First-principles data

rev-vdW-DF2 on r2SCAN+rVV10 geometries gives the reaction Si-CH3 + CH3OH → Si-OCH3 + CH4 of one molecule with one Si-CH3 bond in organosilicate glass (SiCOH) with one methyl group to each Si (modelled as Si22C22O33H66) (at one 1.84 Å bond picked as typical, with the attacked Si bonded to 3 O and 1 C, and the leaving C to 3 H and 1 Si at angles of 110°, 111° and 112° to the bond) (remark: not checked against measurements; the glass is a bond-switching model) a reactant complex energy with respect to the isolated molecule and the empty glass of 0.02 eV.

r2SCAN on r2SCAN+rVV10 geometries gives the reaction Si-O + H2 → Si-H + H-O of one molecule with one Si-O bond in amorphous Al2SiO5 network (one site chosen for a low-lying TS, bond length 1.57 Å, attacked Si neighbors: 4 O, leaving O neighbors: 1 Si + 1 Al, Si–O–Al angle: 121°) (remark: not checked against measurements; a learned potential made the glass; the search is unsure in glasses with a metal) a reactant complex energy with respect to the isolated molecule and the empty glass of 0.22 eV.

r2SCAN+rVV10 gives the reaction Zr-O + H2 → Zr-H + H-O of one molecule with one Zr-O bond in amorphous Zr2Al2O7 network (for one 2.17 Å Zr–O linkage taken as typical, its attacked Zr having 7 bonds to O and its outgoing O having 1 to Al and 2 to Zr, at 97° and 107° to the linkage) (remark: not checked against measurements; a learned potential made the glass; the search is unsure in glasses with a metal) a reactant complex energy with respect to the isolated molecule and the empty glass of 0.54 eV.

r2SCAN+rVV10 predicts that the reaction Si-C + HBr → Si-Br + H-C of one molecule with one Si-C bond in H-containing amorphous SiOCN (11 at.% H, simulated as Si40O40N18C10H14) (one low-TS site: 2.03 Å Si–C bond, target Si with 1 O, 1 N and 2 C nearest neighbours, departing C with 4 Si nearest neighbours at angles of 99°, 115° and 116° to the bond) (remark: not checked against measurements; the glass is a bond-switching model) has a reactant complex energy with respect to the isolated molecule and the empty glass of -0.55 eV.